compound & symmetry & case & method & remark & result & experimental value \\
\hline
TaSiC$_{2}$ & P3m1 & - & DFT-PBE & - & density of electronic states g(E) within roughly 0.4 eV on either side of the Fermi level 0.313 states/eV per atom & - \\
BiSnSbSe$_{4}$ & R3m & - & DFT-HSE06 & - & theoretical E$_{g}$ (direct) 0.408 eV & - \\
ZnF$_{2}$ & P6$_{2}$22 & - & SevenNet-l3i5+D3(BJ) (machine-learned potential) & - & E$_{f}$ -2.16 eV/atom & ZnF2 (P42/mnm): formation enthalpy = -764.4 kJ/mol (298 K, fluorine bomb calorimetry) \\
Al$_{2}$NP & P3m1 & (11-20) slab, film thickness 5.2 Å & DFT-PBE & - & VBM depth below vacuum 5.38 eV & - \\
CuAl$_{2}$ & Pmmm & neutral copper antisite on the aluminum site (Cu$_\text{Al}$) (next to 8 Al and 4 Cu), 36 atoms/cell & DFT-PBEsol & - & average displacement of first-nearest-neighbor atoms away from the defect site -0.046 Å; max. displacement of host atoms 0.120 Å & - \\
SnRbCsBr$_{6}$ & F-43m & - & SevenNet-0 (machine-learned potential) & - & volume per atom 37.9 Å³ per atom & - \\
InSc$_{5}$N$_{6}$ & P-3m1 & neutral indium antisite on the scandium site (In$_\text{Sc}$) (site 3 of 3), supercell size: 36 atoms, reference: pure elements & DFT-PBEsol & - & E$_{form}$ 4.75 eV & - \\
GaAl3O6 & R3 & neutral Ga-on-Al antisite (site 2 of 3), 40-atom cell & DFT-PBEsol & - & average displacement of first-nearest-neighbor atoms away from the defect site 0.050 Å; max. displacement of host atoms 0.063 Å & - \\
ZnBe & R-3m & - & SCAN & - & density of electronic states g(E) within roughly 0.4 eV on either side of the Fermi level 0.170 states/eV per atom & - \\
Hf$_{4}$S$_{3}$Te$_{3}$Se$_{2}$ & - & 2D form & DFT-PBE & - & WF 4.94 eV & - \\
MoTiN$_{2}$ & Pmm2 & neutral nitrogen-site vacancy (V$_\text{N}$) (next to 4 Mo and 2 Ti), supercell size: 32 atoms, reference: pure elements & DFT-r2SCAN & - & E$_{form}$ 4.07 eV & - \\
PbSrHf2O6 & P4/mmm & - & DFT-HSE06 & - & theoretical band gap E$_{g}$ 4.32 eV & - \\
CsCdBr3 & P63/mmc & Ag substituting for Cd, 1 in 6 & DFT-HSE06 & doubtful & total magnetic moment per cell 1 μB & - \\
γ′-Fe4C & Pm-3m & - & DFT-PBE & - & volume per atom 10.7 Å³ per atom & - \\
In2GeSiO7 & Cm & P substituting for O (site 1 of 5), 1 in 21 & DFT-PBEsol & - & theoretical occupied-unoccupied gap 0.526 eV & - \\
zinc-blende ZnS & - & (110) slab, film thickness 3.8 Å & GLLB-SC & - & theoretical band gap E$_{g}$ 5.00 eV & bulk ZnS (cubic, F-43m): band gap = 3.68 eV (298 K) \\